formula & functional & shortest distance to an Hf atom at the most stable adsorption site [Å] & adsorption height at the most stable site, measured from the clean surface's topmost atom [Å] & adatom spin moment magnitude (Hirshfeld) at the preferred adsorption site [μ_B] & relative energy of the hcp site with respect to the fcc site [eV] \\
\hline
isolated Ni adatom on Hf(0001) & PBEsol & 2.48 & 1.72 & 0.00 & 0.226 \\